DFT results

Within rev-vdW-DF2, the elementary step CH2CH* + O* → C2H2* + OH* on Ru(10-11) (remark: this method missed its lab check) is found to have a reaction barrier referenced to the separately adsorbed reactants of 0.91 eV. the surface step MoI* + H* → Mo* + HI* on the Mo(111) surface was studied in optB88-vdW//rev-vdW-DF2 (remark: the same calculation in rev-vdW-DF2 missed its lab check), where its reaction barrier referenced to the separately adsorbed reactants equals 2.48 eV.